HISS predicts that an O vacancy in amorphous In-Mg-Zn oxide (In:Mg:Zn = 3:1:2) (11 sampled sites that can trap electrons, Fermi level at the conduction band minimum) (remark: a learned potential made the glass; not checked against measurements) has a share of sites whose stable charge is +2 of 73 % and a share of sites whose stable charge is 0 of 27 %.